formula  theory  remark  result
SiFCH3* → CH3* + SiF* over Ni-terminated δ-Ni2Si (100) (b < a < c)  rev-vdW-DF2  not checked against measurements  reaction energy (each species adsorbed separately) 0.25 eV
gas-phase reaction Zn(CF3)2 → Zn(CF3) + CF3  ωB97M(2)//PBE0-D3(BJ)  the same calculation in ωB97M-V missed its lab check  bond dissociation enthalpy at 298 K 300.7 kJ/mol